[DFT-r2SCAN] rubidium thallium lead fluoride Rb2TlPb3F9 (Amm2, #38): volume = 22 Å³/atom
[DFT-r2SCAN] Ti2PoO6 (P-31m, #162): electronic permittivity = 7.09, lowest optical vibration at Γ = -8 cm⁻¹, highest vibration at Γ, with the longitudinal shift = 723 cm⁻¹
[DFT-HSE06] BiInSe2S (R3m): calculated band gap = 1.3 eV
[r2SCAN, of the electrons alone, at long wavelengths] lithium zirconium nitride LiZr2N3 (C2/m, #12): refractive index = 3.036, birefringence = 0.104
[rev-vdW-DF2] Lu2O2ICl (P4/nmm, #129): volume = 19 Å³/atom
[DFT-r2SCAN] L10 CoPt (P4/mmm, #123): bulk modulus = 230 GPa
[r2SCAN+rVV10] silver zinc gallium telluride AgZn2GaTe4 (P-42m, #111): volume = 29 Å³/atom
[PBEsol, Reuss's bound at 300 K] BaPd5P3 (Cmcm): Reuss bulk modulus at 300 K by PBEsol = 124 GPa
[DFT-r2SCAN] intermetallic UGa3 (Pm-3m, #221): spin polarisation of the current, negative for the minority spin = 0.0 %, lowest plasma frequency of any direction = 5.16 eV, highest plasma frequency of any direction = 5.16 eV, resistivity times mean free path = 13.5 10⁻¹⁶ Ω m², resistivity times mean free path, along the best axis = 13.5 10⁻¹⁶ Ω m², resistivity times mean free path, along the worst axis = 13.5 10⁻¹⁶ Ω m²
[rev-vdW-DF2] cesium gold chloride Cs2Au2Cl5 (P-1, #2): volume = 32 Å³/atom
[DFT (LDA)] lithium aluminum disulfide (R-3m, #166): depth of absorption at 30.4 nm by TDDFT = 394.8 nm, depth of absorption at 58.4 nm by TDDFT = 18.6 nm, reflectance at 30.4 nm by TDDFT = 0.25 %, reflectance at 58.4 nm by TDDFT = 12.5 %, depth of absorption at 30.4 nm over that at 58.4 nm = 21.2
[r2SCAN+rVV10] KSnAs (P63mc): calculated Kane energy of the transition across the least direct gap = 2.28 eV, calculated height of the onset of absorption above the band gap = 0.44 eV
[rev-vdW-DF2] tetradymite-type Bi2Te2Se (R-3m, #166): density = 7.53 g/cm³, energy above competing phases = -7 meV/atom; vs measured: density 7.5 g/cm³ (kawazulite)
[DFT-r2SCAN] BaTl7Pb (I4mm): energy of formation = -0.1 eV/atom
[DFT-r2SCAN] NaWB3O8 (P1): energy of formation = -2.4 eV/atom
[PBEsol, harmonic] intermetallic ThAu2Be2 (I4/mmm, #139), element: Au: root-mean-square displacement of Au along one axis at 298 K by PBEsol = 0.099 Å